optB88-vdW predicts that tetragonal β-bismuth oxide(001) (11.1 Å thick layer) has an electron affinity of 5.04 eV. r²SCAN+rVV10 gives wolframite-type scandium tantalate(010) (space group P2/c) (11.4 Å thick layer) an electron affinity of 2.88 eV. HSE06+D3(BJ) gives trigonal CdZnS2(11-20) (space group P3m1) (5.9 Å thick layer) an electron affinity of 3.34 eV. r²SCAN+D3(BJ) gives a nanosheet of monoclinic Hf2S3Se (space group Cm) (3L) an electron affinity of 5.13 eV. PBE gives trigonal Cd2Hg2S3Se(11-20) (space group P3m1) (4.3 Å thick layer) an electron affinity of 4.05 eV. PBE+D3(BJ) gives a nanosheet of orthorhombic WMoSe4 (space group Pmmn) (2L) an electron affinity of 3.83 eV. r2SCAN gives a nanosheet of Ge3AsP2 (remark: doubtful) an electron affinity of 3.93 eV. PBEsol predicts that the (010) surface of SiGe3 (space group Imm2) (13.1 Å film, hydrogen-capped) has an electron affinity of 3.96 eV. HSE06@PBE gives monoclinic Te8S(100) (space group C2) (3.7 Å thick layer) an electron affinity of 3.67 eV. PBE predicts that monoclinic Pb5S2Se3(110) (space group C2/m) (8.2 Å thick layer) has an electron affinity of 3.62 eV. r2SCAN predicts that the (11-20) surface of InGa2SbAs2 (space group P3m1) (8.6 Å film) has an electron affinity of 3.88 eV. PBEsol gives polar orthorhombic zirconia(100) (7.9 Å thick layer) an electron affinity of 3.75 eV. In experiments on ZrO2 (phase not stated), the electron affinity is 2.5 eV. LDA gives the (110) face of tetragonal HfZrO4 (HZO) (space group I4_1/a) (3.6 Å thick layer) an electron affinity of 2.78 eV. PBEsol gives a nanosheet of In5GaS6 (remark: doubtful) an electron affinity of 4.49 eV. HSE06@PBE predicts that rhombohedral SrHfCO(11-20) (space group R3m) (5.2 Å thick layer) has an electron affinity of 2.25 eV. WC gives the (0001) surface of ilmenite-type ZnTiO3 (space group R-3) (4.6 Å film) an electron affinity of 3.15 eV.